bare InSb(110), reaction Si2H6(g) → SiH3* + SiH3* (dissociative adsorption; SiH3 goes to the In atom and SiH3 to the Sb atom) at two bonded surface atoms (bare In and bare Sb), 1.80 nm² slab cell | r2SCAN+rVV10 | Si-In bond length of the newly formed bond in the product 2.59 Å | Si-Sb bond length of the newly formed bond in the product 2.55 Å